Calculated properties

Ni2In-type FeNiGe; DFT (r2SCAN); bulk elastic modulus 170 GPa
Sc2P (space group P4/nmm); DFT (r2SCAN); bulk elastic modulus 98 GPa
Ti2VGa (space group P4/mmm); DFT (r2SCAN); bulk elastic modulus 130 GPa
C11H9F2NO3 (space group P2_1); r2SCAN+rVV10; bulk elastic modulus 14 GPa